Calculated properties

DFT (PBEsol) predicts that LiPd2In (Fm-3m) (remark: without LO-TO splitting) has a maximum zone-center phonon frequency (no LO-TO splitting) of 359 cm^-1.
DFT (PBEsol) gives HfZrCN (P-6m2) a formation energy of -1.31 eV/atom.
rSCAN predicts that MnAl2 (P6/mmm) (remark: not the ground state) has a density of states N(E) averaged over approximately E_F ± 0.2 eV of 0.533 states/eV per atom, a mean Fermi velocity ⟨v_F⟩ of 5.061 10⁵ m/s, a spin polarization near the Fermi level of -22.67 % and a largest local magnetic moment (spin contribution) of 3.453 Bohr magnetons.
DFT (PBEsol) predicts that Li4AgCl5 (R3m) (+1% uniaxial strain along [1-100]) has a volume per atom of 21.2 Å³/atom.
DFT (LDA) predicts that Ga4CO4 (I-4) has a conduction-band effective mass of 0.25 m0.
MS2 predicts that ScHfSnN (P63mc) has a computed VBM–CBM gap of 0.00 eV.
DFT (PBEsol) gives Ba2TiOS3 (Immm) a polycrystalline transverse sound velocity of 2.759 km/s and a θ_D from elastic constants of 328.2 K.
rev-vdW-DF2 gives ScAgW2O8 (I-4m2) (at 7.5 GPa) a computed minimum vertical band gap of 1.282 eV.
DFT (PBEsol) predicts that PtAlSn (F-43m) has a B_0 of 126 GPa.
WC gives LiNaAlGaS4 (I-4) a volume per atom of 21.6 Å³/atom.
DFT (r2SCAN) gives Ca2Rh3Zn (R-3m) a theoretical density of 7.133 g cm⁻³, a mean nearest-neighbour (NN) spacing of 2.737 angstrom, an a-axis lattice constant of 5.433 angstrom, a lattice parameter c of 12.41 angstrom and a mean distance between the calcium site and the 16 closest atoms of 3.149 angstrom.
DFT (PBEsol) gives InScMo2O8 (P-3m1) a θ_D from elastic constants of 273.7 K.